Simulation summary

With r2SCAN with HSE06 band edges, we obtain for niobium at the tantalum position (NbTa) in ferroelectric LiTaO₃ (remark: less sure for a partly filled d or f shell; the carriers may be the host's own; a charge may not be stable; the host's gap is unsure) a (+3/0) defect level above the top of the valence band of 0.85 eV and a (+3/0) defect level below the bottom of the conduction band of 4.59 eV.